Calculated properties

formula & symmetry & method & remark & calculated band gap [eV] \\
\hline
Bi3O3(AsO4) & R3m, No. 160 & hybrid DFT (HSE06) & - & 3.40 \\
Ce3W2N6 & I4/mmm & hybrid DFT (HSE06) & - & 0.00 \\
Rb2HgPdBr6 & I4/mmm, No. 139 & hybrid DFT (HSE06) & - & 1.51 \\
Cs2Th(AsO4)2 & I41/amd, No. 141 & hybrid DFT (HSE06) & - & 5.37 \\
SrCoO3 & P63/mmc & hybrid DFT (HSE06) & - & 2.60 \\
Ca2ZnPb & Fm-3m, No. 225 & hybrid DFT (HSE06) & - & 0.00 \\
CsMgMnBr5 & C2/c & hybrid DFT (HSE06) & - & 4.80 \\
Cs2Cd2Te2S & C2/m, No. 12 & hybrid DFT (HSE06) & - & 2.51 \\
V2CoRhGe2 & Pm, No. 6 & hybrid DFT (HSE06) & - & 1.29 \\
tantalum(V) fluoride & C2/m, No. 12 & hybrid DFT (HSE06) & - & 7.83 \\
B3AsO6 & C2 & GW (G0W0 from r2SCAN) & - & 7.56 \\
Li3PuTi2Se6 & C2/m, No. 12 & hybrid DFT (HSE06) & - & 0.78 \\
TlHg3As2Cl3 & Pbcm, No. 57 & hybrid DFT (HSE06) & - & 1.93 \\
rhombohedral perovskite praseodymium orthoaluminate & - & hybrid DFT (HSE06) & 4f levels left out & 5.45 \\
La2CoNi3Si4 & P-4m2, No. 115 & DFT (r2SCAN) & - & 0.00 \\
Cs2NaAlBr6 & P-3m1, No. 164 & hybrid DFT (HSE06) & - & 4.42 \\
Ca2TiO4 & Fddd, No. 70 & hybrid DFT (HSE06) & - & 5.26 \\
K2MnAuS4 & Fddd & hybrid DFT (HSE06) & - & 0.07 \\
zinc chloroborate boracite & - & hybrid DFT (HSE06) & - & 6.74 \\
ZrTi2Ni4P4 & Pm, No. 6 & hybrid DFT (HSE06) & - & 0.00 \\
NbOI2Br & C2 & r2SCAN+rVV10 & - & 1.29 \\
C12H10AgN5O3 & P-1, No. 2 & hybrid DFT (HSE06) & - & 3.88 \\
FeCo2Ni9 & P4/mmm, No. 123 & hybrid DFT (HSE06) & - & 0.00 \\
Gd3GaN & Pm-3m, No. 221 & DFT (r2SCAN) & - & 0.00 \\